{"formula": "Al(C2H5)2F(ads) on IrAl(110) with Al/Ir termination", "xc": "detailed balance with unit sticking on rev-vdW-DF2", "remark": "this method missed its lab check on binding energies", "desorption rate constant at 200 °C, log10(k/s⁻¹)": -3.8, "desorption rate constant at 300 °C, log10(k/s⁻¹)": 0.2, "desorption rate constant at 400 °C, log10(k/s⁻¹)": 3.0}
{"formula": "CO2 adsorbed on Al/Co-terminated CoAl(110)", "xc": "detailed balance with unit sticking on r2SCAN+rVV10//rev-vdW-DF2", "remark": "the same calculation in rev-vdW-DF2 missed its lab check on binding energies; the slab's lower magnetic state isn't used", "desorption rate constant at 200 °C, log10(k/s⁻¹)": 5.7, "desorption rate constant at 300 °C, log10(k/s⁻¹)": 7.6, "desorption rate constant at 400 °C, log10(k/s⁻¹)": 8.9}
{"formula": "H2O adsorbate on a Si/Ti-terminated (131) slab of C54-type TiSi2 (bulk axes a < b < c)", "xc": "detailed balance with unit sticking on r2SCAN+rVV10//rev-vdW-DF2", "remark": "the same calculation in rev-vdW-DF2 missed its lab check on binding energies", "desorption rate constant at 200 °C, log10(k/s⁻¹)": 2.6, "desorption rate constant at 300 °C, log10(k/s⁻¹)": 4.7, "desorption rate constant at 400 °C, log10(k/s⁻¹)": 6.2}
{"formula": "IrCl3 on the silicon-terminated IrSi(011) surface, Miller index referred to axes b < a < c", "xc": "detailed balance with unit sticking on r2SCAN+rVV10//rev-vdW-DF2", "remark": "the same calculation in rev-vdW-DF2 missed its lab check on binding energies; a bond is so stretched that an adsorbate may be little more than its pieces; some starts fell apart, so it may be short-lived", "desorption rate constant at 200 °C, log10(k/s⁻¹)": -34.2, "desorption rate constant at 300 °C, log10(k/s⁻¹)": -25.1, "desorption rate constant at 400 °C, log10(k/s⁻¹)": -18.8}
{"formula": "W(110) with adsorbed WOF4", "xc": "detailed balance with unit sticking on optB88-vdW//rev-vdW-DF2", "remark": "the same calculation in rev-vdW-DF2 missed its lab check on binding energies", "desorption rate constant at 200 °C, log10(k/s⁻¹)": -12.8, "desorption rate constant at 300 °C, log10(k/s⁻¹)": -7.6, "desorption rate constant at 400 °C, log10(k/s⁻¹)": -3.9}
{"formula": "N2 on the Ru/Si-terminated CsCl-type RuSi(110) surface", "xc": "detailed balance with unit sticking on rev-vdW-DF2", "remark": "this method missed its lab check on binding energies", "desorption rate constant at 200 °C, log10(k/s⁻¹)": 10.1, "desorption rate constant at 300 °C, log10(k/s⁻¹)": 11.0, "desorption rate constant at 400 °C, log10(k/s⁻¹)": 11.6}
{"formula": "SiI3CH3 on Si-terminated NbSi2(10-12)", "xc": "detailed balance with unit sticking on optB88-vdW//rev-vdW-DF2", "remark": "the same calculation in rev-vdW-DF2 missed its lab check on binding energies; an adsorbed state has a lower form, perhaps behind a barrier", "desorption rate constant at 200 °C, log10(k/s⁻¹)": 9.1, "desorption rate constant at 300 °C, log10(k/s⁻¹)": 10.5, "desorption rate constant at 400 °C, log10(k/s⁻¹)": 11.4}
{"formula": "NO adsorbed on Ir(211)", "xc": "detailed balance with unit sticking on rev-vdW-DF2", "remark": "this method missed its lab check on binding energies", "desorption rate constant at 200 °C, log10(k/s⁻¹)": -14.3, "desorption rate constant at 300 °C, log10(k/s⁻¹)": -9.1, "desorption rate constant at 400 °C, log10(k/s⁻¹)": -5.4}
{"formula": "SiH2I2 on Si-terminated CoSi2(111)", "xc": "detailed balance with unit sticking on optB88-vdW//rev-vdW-DF2", "remark": "the same calculation in rev-vdW-DF2 missed its lab check on binding energies", "desorption rate constant at 200 °C, log10(k/s⁻¹)": 10.7, "desorption rate constant at 300 °C, log10(k/s⁻¹)": 11.7, "desorption rate constant at 400 °C, log10(k/s⁻¹)": 12.3}
{"formula": "SiH2I2 adsorbed on Si-terminated MnP-type RhSi(011) (axes b < a < c)", "xc": "detailed balance with unit sticking on optB88-vdW//rev-vdW-DF2", "remark": "the same calculation in rev-vdW-DF2 missed its lab check on binding energies; some starts fell apart, so it may be short-lived", "desorption rate constant at 200 °C, log10(k/s⁻¹)": 8.4, "desorption rate constant at 300 °C, log10(k/s⁻¹)": 9.8, "desorption rate constant at 400 °C, log10(k/s⁻¹)": 10.8}
{"formula": "surface-bound Cl atom on Si-terminated Mo3Si(110)", "xc": "detailed balance with unit sticking on rev-vdW-DF2", "remark": "this method missed its lab check on binding energies", "desorption rate constant at 200 °C, log10(k/s⁻¹)": -21.0, "desorption rate constant at 300 °C, log10(k/s⁻¹)": -14.9, "desorption rate constant at 400 °C, log10(k/s⁻¹)": -10.6}
{"formula": "C2H4 adsorbed on Ni-terminated δ-Ni2Si(100) (axes b < a < c)", "xc": "detailed balance with unit sticking on rev-vdW-DF2", "remark": "this method missed its lab check on binding energies", "desorption rate constant at 200 °C, log10(k/s⁻¹)": 2.3, "desorption rate constant at 300 °C, log10(k/s⁻¹)": 4.6, "desorption rate constant at 400 °C, log10(k/s⁻¹)": 6.2}
{"formula": "Al(N(CH3)2)(CH3)2 adsorbed on Mo(321)", "xc": "detailed balance with unit sticking on optB88-vdW//rev-vdW-DF2", "remark": "the same calculation in rev-vdW-DF2 missed its lab check on binding energies; some starts fell apart, so it may be short-lived", "desorption rate constant at 200 °C, log10(k/s⁻¹)": -11.9, "desorption rate constant at 300 °C, log10(k/s⁻¹)": -6.5, "desorption rate constant at 400 °C, log10(k/s⁻¹)": -2.7}
{"formula": "Ru(0001) with adsorbed RuH2(PF3)4", "xc": "detailed balance with unit sticking on optB88-vdW//rev-vdW-DF2", "remark": "the same calculation in rev-vdW-DF2 missed its lab check on binding energies; an adsorbed state has a lower form, perhaps behind a barrier; some starts fell apart, so it may be short-lived", "desorption rate constant at 200 °C, log10(k/s⁻¹)": 9.2, "desorption rate constant at 300 °C, log10(k/s⁻¹)": 10.7, "desorption rate constant at 400 °C, log10(k/s⁻¹)": 11.7}
{"formula": "H2 adsorbed on Si-terminated tetragonal WSi2(112)", "xc": "detailed balance with unit sticking on optB88-vdW//rev-vdW-DF2", "remark": "the same calculation in rev-vdW-DF2 missed its lab check on binding energies", "desorption rate constant at 200 °C, log10(k/s⁻¹)": 11.1, "desorption rate constant at 300 °C, log10(k/s⁻¹)": 11.1, "desorption rate constant at 400 °C, log10(k/s⁻¹)": 11.1}
{"formula": "Ni(111) with adsorbed (CH3)2NNH2", "xc": "detailed balance with unit sticking on rev-vdW-DF2", "remark": "this method missed its lab check on binding energies", "desorption rate constant at 200 °C, log10(k/s⁻¹)": 3.5, "desorption rate constant at 300 °C, log10(k/s⁻¹)": 6.0, "desorption rate constant at 400 °C, log10(k/s⁻¹)": 7.6}
{"formula": "AlH3(N(CH3)3) adsorbed on Al-terminated γ-TiAl(110)", "xc": "detailed balance with unit sticking on RPBE//rev-vdW-DF2", "remark": "the same calculation in rev-vdW-DF2 missed its lab check on binding energies", "desorption rate constant at 200 °C, log10(k/s⁻¹)": 7.4, "desorption rate constant at 300 °C, log10(k/s⁻¹)": 9.2, "desorption rate constant at 400 °C, log10(k/s⁻¹)": 10.4}
{"formula": "CH3CHCH2 adsorbed on Si-terminated TaSi2(10-12)", "xc": "detailed balance with unit sticking on rev-vdW-DF2", "remark": "this method missed its lab check on binding energies", "desorption rate constant at 200 °C, log10(k/s⁻¹)": 7.6, "desorption rate constant at 300 °C, log10(k/s⁻¹)": 9.4, "desorption rate constant at 400 °C, log10(k/s⁻¹)": 10.6}
{"formula": "OCHNCO adsorbed on Cu(111)", "xc": "detailed balance with unit sticking on rev-vdW-DF2", "remark": "this method missed its lab check on binding energies", "desorption rate constant at 200 °C, log10(k/s⁻¹)": 9.2, "desorption rate constant at 300 °C, log10(k/s⁻¹)": 10.7, "desorption rate constant at 400 °C, log10(k/s⁻¹)": 11.7}
{"formula": "MoO2I adsorbed on Si-terminated tetragonal MoSi2(112)", "xc": "detailed balance with unit sticking on optB88-vdW//rev-vdW-DF2", "remark": "the same calculation in rev-vdW-DF2 missed its lab check on binding energies; the surface itself rearranges", "desorption rate constant at 200 °C, log10(k/s⁻¹)": -33.2, "desorption rate constant at 300 °C, log10(k/s⁻¹)": -24.1, "desorption rate constant at 400 °C, log10(k/s⁻¹)": -17.8}
{"formula": "CH3OH on Al-terminated RuAl(100)", "xc": "detailed balance with unit sticking on optB88-vdW//rev-vdW-DF2", "remark": "the same calculation in rev-vdW-DF2 missed its lab check on binding energies", "desorption rate constant at 200 °C, log10(k/s⁻¹)": 8.4, "desorption rate constant at 300 °C, log10(k/s⁻¹)": 9.7, "desorption rate constant at 400 °C, log10(k/s⁻¹)": 10.6}
{"formula": "H2 on the Al-terminated (001) surface of θ-phase CuAl2", "xc": "detailed balance with unit sticking on optB88-vdW//rev-vdW-DF2", "remark": "the same calculation in rev-vdW-DF2 missed its lab check on binding energies", "desorption rate constant at 200 °C, log10(k/s⁻¹)": 11.2, "desorption rate constant at 300 °C, log10(k/s⁻¹)": 11.2, "desorption rate constant at 400 °C, log10(k/s⁻¹)": 11.1}
{"formula": "SiO(ads) on CoSi(100) with Co/Si termination", "xc": "detailed balance with unit sticking on optB88-vdW//rev-vdW-DF2", "remark": "the same calculation in rev-vdW-DF2 missed its lab check on binding energies", "desorption rate constant at 200 °C, log10(k/s⁻¹)": -8.4, "desorption rate constant at 300 °C, log10(k/s⁻¹)": -4.1, "desorption rate constant at 400 °C, log10(k/s⁻¹)": -1.1}
{"formula": "SiI3OCH(CH2N(CH3)2)(CH3) fragment on Ni–Si-terminated NiSi (111)", "xc": "detailed balance with unit sticking on r2SCAN+rVV10//rev-vdW-DF2", "remark": "the same calculation in rev-vdW-DF2 missed its lab check on binding energies", "desorption rate constant at 200 °C, log10(k/s⁻¹)": -0.2, "desorption rate constant at 300 °C, log10(k/s⁻¹)": 3.3, "desorption rate constant at 400 °C, log10(k/s⁻¹)": 5.7}